Na3Sc2(PO4)3 (No. 155); r²SCAN; magnetization M: 0.00 μ_B/atom
CaCN2 (Pnma); r²SCAN; calculated electronic band gap: 4.58 eV
cubic perovskite AgMgF3 (Pm-3m), (110) surface; r²SCAN (remark: perhaps lowered by a distortion); surface energy: 0.69 J/m^2
K3Au3As2 (No. 166); HSE; calculated lowest direct bandgap: 1.39 eV
antimony pentoxide (No. 15); r²SCAN; magnetization M: 0.00 μ_B/atom
Mg2Zn11 (No. 200); GGA-PBEsol; calculated electronic band gap: 0.00 eV
zinc dichromate (No. 15); r²SCAN+U; volumetric mass density: 3.27 g/cm3; decomposition energy ΔEd (compound minus competing phases): 47 meV atom⁻¹
AcIrGe (No. 129); r²SCAN+rVV10; average volume per atom: 24.1 Å³ per atom
Ba2PdH (No. 227), (100) surface; r²SCAN; E_vac − EF: 2.19 eV
CsYBe4N4 (P4/nbm), (001) surface, another cut; r²SCAN+rVV10 (remark: may be polar); surface energy: 1.01 J/m^2
ZrBi (No. 63), (010) surface; RPBE; DFT (RPBE) adsorption energy for H*: -0.77 eV
Li5SiN3 (No. 20); r²SCAN; magnetization M: 0.00 μ_B/atom